DFT results

Compound & Symmetry & Functional & Remark & Result \\
\hline
Bi5S7 & C2/m & r2SCAN+rVV10 & - & ρλ figure of merit along the worst transport axis 111 ×10⁻¹⁶ Ω m² \\
Cu1 Eu2 In4 Rh1 & Amm2 & DFT (r2SCAN) & - & number of 5d electrons per europium atom in filled states 1.7; centre of gravity of the occupied Eu 5d states with respect to the Fermi energy -2.83 eV; number of 4f electrons per europium atom in filled states 6.8; centre of gravity of the occupied Eu 4f states with respect to the Fermi energy -0.34 eV; number of 4d electrons per rhodium atom in filled states 8.5; centre of gravity of the occupied Rh 4d states with respect to the Fermi energy -2.12 eV \\
Am1 Ba1 Cl6 & R-3 & r2SCAN+rVV10 & One compound that might be among its lowest competing phases, Ba4Am3Cl16 (structure by analogy, space group R-3, with 46 atoms in its primitive cell), went uncalculated, so the energy above the hull may be too low & energy above the convex hull 110 meV atom⁻¹ \\
As2 Ba1 Mn1 Pd1 & I-4m2 & DFT (r2SCAN) & - & number of 5p electrons per barium atom in filled states 6.0; centre of gravity of the occupied Ba 5p states with respect to the Fermi energy -13.80 eV; number of 3d electrons per manganese atom in filled states 5.5; centre of gravity of the occupied Mn 3d states with respect to the Fermi energy -3.17 eV; number of 4d electrons per palladium atom in filled states 9.3; centre of gravity of the occupied Pd 4d states with respect to the Fermi energy -3.28 eV \\